First-principles data

According to GGA-PBEsol, a neutral vacant Al site (Va_Al) (site 6 of 8) in Al₈Rh₂Ir in P1 (33-atom supercell) has a mean density of states in a window of roughly ±0.4 eV centred on EF of 0.354 states/eV per atom.
According to HSE, a (010)-oriented surface of ZnCdMgTe₃ in Imm2 (d_slab = 4.5 Å) has an ionization potential of 6.05 eV.
According to r²SCAN, a neutral Mo antisite on the Ta site (Mo_Ta) in Rh₉MoTa₂ in P4/mmm (48-atom supercell) has a mean density of states in a window of roughly ±0.4 eV centred on EF of 0.622 states/eV per atom.
At the GGA-PBEsol level, a (101) thin film of PtNb₂ (~12 Å thick) shows a theoretical bandgap energy of 0.00 eV.
According to v2-sregTM, a neutral native Rb interstitial (Rbᵢ) in AgPdRb₂F₆ in I4/mmm (30-atom supercell) has a mean density of states in a window of roughly ±0.4 eV centred on EF of 0.210 states/eV per atom.
At the r²SCAN level, a (101̄1)-oriented surface of AgYSSe in R3̄m (d_slab = 11.2 Å) shows an E_vac − E_CBM of 3.69 eV.
According to mBEEF, a neutral interstitial F atom (Fᵢ) in ZnSn₃Cd₂O₆ in Cm (24-atom supercell) has a theoretical largest gap near EF of 0.746 eV and a theoretical E_LUMO − E_HOMO of 0.000 eV.
At the HSE12s level, a (112̄0)-oriented surface of AgSr₂O₂Br in R3̄m (d_slab = 6.0 Å) shows a theoretical bandgap energy of 3.23 eV.